Simulation summary

| compound | symmetry | case | functional | γ_surf [J m-2] |
|---|---|---|---|---|
| tetragonal ordered Cd₀.₅Zn₀.₅Te | I4̄2d, No. 122 | (110) slab, d_slab = 6.7 Å | DFT (PBEsol) | 0.3 |